clean Si(001)-(2×1) surface, band of the twist of SiH2 bonded to Cl and Si (one mode per cell) at the reacting site after the step SiH3Cl(g) → SiH2Cl* + H* (at the two atoms of one dimer (bare Si and bare Si)), computational cell 2.4 nm² in area by PBEsol (remark: the product may have lower forms) → harm. freq. 642 cm^-1
baddeleyite-type HfO2, C interstitial, charge +4, C1 symmetry, local vibrational mode: the 3rd highest of 4 by r²SCAN (remark: its lab check passed, but had no case like this; the structure may be metastable in r2SCAN) → harm. freq. 984 cm^-1, harmonic frequency with ¹³C substituted for ¹²C at the defect C atom 956 cm^-1
amorphous SiO2 with 4.1 OH per nm², band of the rock of CH3 bonded to C (mixed with the skeletal bend at N bonded to two C and Hf; skeletal bend at Hf bonded to three N and O; the 3rd highest in wavenumber of 3 such; one mode per cell) at the reacting site before the step O-H* + O-Hf(NEtMe)3* → (O)2Hf(NEtMe)2* + HNEtMe (earlier: Hf(NEtMe)4 binds at O-H and loses NEtMe as HNEtMe), 1.5 nm² cell by rev-vdW-DF2 (remark: such values missed their lab check in r2SCAN+rVV10; one small patch, and a learned potential made the glass) → harm. freq. 432 cm^-1
β-Si3N4, Mg incorporated on the Si sublattice, charge 0, Cs symmetry, local vibrational mode: the 3rd highest of 6, mostly of atoms other than the defect's Mg, in a phonon gap by r²SCAN (remark: its lab check passed, but had no case like this; a nearby empty level may soften the modes too much) → harm. freq. 828 cm^-1, harmonic frequency with ²⁶Mg replacing ²⁴Mg at the defect's Mg site 827 cm^-1, harmonic wavenumber after ¹⁴N → ¹⁵N isotope substitution at an N site 1.92 Å from the defect Mg atom 812 cm^-1
4H-SiC, F interstitial, 4H polytype, charge -1, C3v symmetry, local vibrational mode: the highest of 2 found about its light atoms, mostly of atoms other than the defect's F by RPBE at r²SCAN's lattice (remark: further local modes may be missing; may lie within the host's longitudinal optical band) → harm. freq. 964 cm^-1
OH-terminated α-Al2O3(0001) with 15.3 bridging OH nm⁻², band of the bend of OH bonded to two Al (the 4th highest in wavenumber of 4 such; one mode per cell) at the reacting site after the step O-H* + O-HfCl3* → (O)2HfCl2* + HCl (earlier: HfCl4 binds at O-H and loses Cl as HCl), computational cell 1.4 nm² in area by r²SCAN+rVV10 (remark: such values missed their lab check in r2SCAN+rVV10; the product may have lower forms; less sure, as it couples to atoms that were held) → harm. freq. 756 cm^-1
otherwise H-covered Ge(001)-2×1, with its top layer of Si, band of the Si-H stretch of SiH bonded to Cl and two Ge (one mode per cell) at the reacting site before the step Cl* + H* → HCl(g) (with both atoms from the first of two neighbouring top atoms that aren't dimerised (SiH-Cl and SiH-H); each site atom also has an outer H), computational cell 2.6 nm² in area by PBEsol → harm. freq. 2048 cm^-1
AlN(10-10), with one NH2 on each top Al and one H on each top N, band of the scissor of NH2 bonded to Al and Hf (mixed with the scissor of NH2 bonded to Al; one mode per cell) at the reacting site after the step N-H* + HfCl4 → N-HfCl3* + HCl, 0.9 nm² cell by PBEsol (remark: the product may have lower forms) → harm. freq. 1472 cm^-1